DFT results

gallium aluminum arsenide Ga₄AlAs₅ (space group I4̄) by HSE06 hybrid DFT (remark: without LO-TO splitting) → maximum zone-center phonon frequency (no LO-TO splitting) 353 cm^-1
barium tantalum oxide BaTa₂O₆ (space group P3̄1m) by DFT-LDA → Debye temperature derived from elastic moduli 320.1 K
C₆H₄ClNO₂ (space group P1) by r2SCAN+rVV10 → computed band-gap energy 3.45 eV
hafnium telluride HfTe₂ (space group P3̄m1) by DFT (PBEsol) → volume per atom 28.7 A^3/atom
lanthanum iron germanide LaFe₂Ge₂ (space group I4/mmm), uniaxial [100] strain of +1.6% by DFT (PBEsol) (remark: without LO-TO splitting) → maximum zone-center phonon frequency (no LO-TO splitting) 318 cm^-1
HgZn₃Se₂Te₂ (space group R3m) by PET-OMat-S (machine-learned potential) → volume per atom 28.3 A^3/atom
HfZrZnIn (space group P4mm), on the lattice of HfTiZnIn by r2SCAN meta-GGA → N(E) within ~0.2 eV of E_F 0.744 states/eV per atom, Fermi-surface average of v_F 3.216 10⁵ m/s
strontium calcium bromide SrCaBr₂ (space group R3̄m) by BLYP (remark: doubtful: it relaxed to a cell whose proportions differ from the given one's by over 8%; without LO-TO splitting) → maximum zone-center phonon frequency (no LO-TO splitting) 170 cm^-1
KO₂Cl (space group C2/c) by HSE06+BSE → electron–hole binding energy of the lowest direct excitonic state 3.715 eV, first bright exciton energy E_X 3.400 eV
indium aluminum nitride In₄AlN₅ (space group Imm2), uniaxial [010] strain of -1.2% by WC (remark: doubtful: the gap is so narrow that the bands may be crossed or inverted) → computed minimum direct energy gap 0.049 eV
MoRh₂Zn intermetallic (space group P4/mmm) by rMS-RPBEl → volume per atom 14.0 A^3/atom
magnesium mercury zinc oxide Mg₄HgZnO₆ (space group P3̄m1) by vdW-DF3-opt2 → electron effective mass m* 0.40 m_0
manganese nitride Mn₈N (space group Fm3̄m) by MACE-MPA-0 (machine-learned potential) → shear modulus (VRH average) 62.55 GPa, VRH Young's modulus 165.7 GPa, elastic tensor component C11 204.3 GPa, elastic tensor component C12 133.9 GPa, elastic tensor component C44 91.94 GPa, ν_VRH 0.325
Au₂Ga intermetallic (space group P6₃/mmc) by PET-OMat-S (machine-learned potential) → E_form -0.15 eV/atom
HfCuNiAl intermetallic (space group F4̄3m), constrained to the HfPdNiAl lattice by MS-PBEl → N(E) within ~0.2 eV of E_F 0.462 states/eV per atom, Fermi-surface average of v_F 4.270 10⁵ m/s, maximum local spin moment 0.000 μB
indium aluminum antimonide InAlSb₂ (space group P3m1), -2.25% (0001) biaxial strain by PET-OMat-S (machine-learned potential) → volume per atom 32.2 A^3/atom